Mn2SSe (space group P-6m2), -1% uniaxial strain along [1-100] by GGA-PBE => net magnetization 0.00 μ_B/atom
MnPd<sub>2</sub> (space group Pnma, no. 62), +2% (001) biaxial strain by r²SCAN => net magnetization 0.00 μ_B/atom
Mn2HgSn (space group Pmmm), +4.5% biaxial strain in the (100) plane, other dimensions held by LDA => net magnetization 0.00 μ_B/atom
strontium manganite (space group I4/mcm, no. 140) by SCAN => net magnetization 0.00 μ_B/atom